DFT results

NaPaTe4Tl2 (space group P2/m) was studied in r²SCAN+rVV10, where its average Bader charge of Na equals 0.84 e, its average Bader charge of Tl equals 0.48 e, its average Bader charge of Pa equals 1.88 e and its average Bader charge of Te equals -0.92 e.
Within DFT-r2SCAN, MgZnAl14 (space group Amm2) is found to have an average Bader charge of Mg of 1.55 e, an average Bader charge of Zn of -0.72 e and an average Bader charge of Al of -0.06 e.
Within DFT-r2SCAN, CN2OSr2 (space group R-3m) is found to have an average Bader charge of Sr of 1.58 e, an average Bader charge of C of 1.74 e, an average Bader charge of O of -1.54 e and an average Bader charge of N of -1.68 e.
AuBi2Rh2 (space group P4/mbm) was studied in DFT-r2SCAN, where its average Bader charge of Rh equals -0.37 e, its average Bader charge of Au equals -0.37 e and its average Bader charge of Bi equals 0.56 e.
Within r²SCAN+U, AlCrO6Sb (space group P4_2nm) is found to have an average Bader charge of Al of 2.60 e, an average Bader charge of Cr of 2.14 e, an average Bader charge of Sb of 3.11 e and an average Bader charge of O of -1.31 e.
Within r²SCAN+rVV10, C15H18O7 (space group P2_1) is found to have an average Bader charge of C of 0.40 e, an average Bader charge of H of 0.13 e and an average Bader charge of O of -1.18 e.
Tl3AsS3 (space group R3m) was studied in r²SCAN+rVV10, where its average Bader charge of Tl equals 0.56 e, its average Bader charge of As equals 0.79 e and its average Bader charge of S equals -0.82 e.
Ac3AtO4 (space group P4/mmm) was studied in DFT-r2SCAN, where its average Bader charge of Ac equals 2.19 e, its average Bader charge of O equals -1.45 e and its average Bader charge of At equals -0.77 e.
IrNi4V (space group C2/m) was studied in DFT-r2SCAN, where its average Bader charge of V equals 1.19 e, its average Bader charge of Ni equals -0.11 e and its average Bader charge of Ir equals -0.75 e.
Sn2Ti5W (space group I4/mmm) was studied in DFT-r2SCAN, where its average Bader charge of Ti equals 0.85 e, its average Bader charge of W equals -1.94 e and its average Bader charge of Sn equals -1.16 e.
Ga5Ru6Ti (space group Cmmm) was studied in DFT-r2SCAN, where its average Bader charge of Ti equals 1.50 e, its average Bader charge of Ru equals -0.65 e and its average Bader charge of Ga equals 0.48 e.
Within DFT-r2SCAN, BaInO4Y (space group P2_1/c) is found to have an average Bader charge of Ba of 1.56 e, an average Bader charge of Y of 2.20 e, an average Bader charge of In of 1.92 e and an average Bader charge of O of -1.42 e.
Within DFT-r2SCAN, Au12Cu6Ge (space group R-3) is found to have an average Bader charge of Cu of 0.37 e, an average Bader charge of Au of -0.23 e and an average Bader charge of Ge of 0.52 e.
Within DFT-r2SCAN, Al2MnZr6 (space group P-62m) is found to have an average Bader charge of Zr of 0.80 e, an average Bader charge of Mn of -1.83 e and an average Bader charge of Al of -1.47 e.
HfSnSe4 (space group P2/m) was studied in r²SCAN+rVV10, where its average Bader charge of Hf equals 2.11 e, its average Bader charge of Sn equals 1.37 e and its average Bader charge of Se equals -0.87 e.
Within r²SCAN+rVV10, C9H5ClN2OS (space group P-1) is found to have an average Bader charge of C of 0.33 e, an average Bader charge of H of 0.13 e, an average Bader charge of O of -1.14 e, an average Bader charge of N of -1.27 e, an average Bader charge of S of 0.28 e and an average Bader charge of Cl of -0.25 e.